substitutional Co at the Al site of the Σ5 (310)[001] symmetric tilt grain boundary in CsCl-type NiAl, solute coverage of one atom per 0.78 nm² by GGA-PBEsol (remark: not checked against measurements) -> segregation energy from a substitutional site in bulk NiAl (negative if bound) (most stable site) -0.42 eV